First-principles data

| Formula | Space group | Theory | Atomic volume [A^3/atom] |
|---|---|---|---|
| SnAl2ZnP4 | I-4, no. 82 | r²SCAN+rVV10 | 21.4 |